- MgAu₈Al₂ (P-1), V_Au⁰ center (13-fold site), 33-atom supercell, elemental reference states: r2SCAN E_form 0.53 eV
- Ba₂Cu₂O₃ (C2/m): PBEsol (remark: without LO-TO splitting) ω_max(Γ) 769 cm⁻¹